DFT results

Q: What does r²SCAN+rVV10 give for SiMe3(NEt2) adsorbed on Co(0001), with a full layer of H in fcc hollows (molecular adsorption, coverage 1.19 nm⁻²)?
A: The shortest non-bonded adsorbate H to surface Co distance is 3.05 Å.